First-principles data

(110) TaN surface (space group I4_1md, No. 109), thickness t = 17.4 Å
functional: HSE06
CBM depth below vacuum: 2.4 eV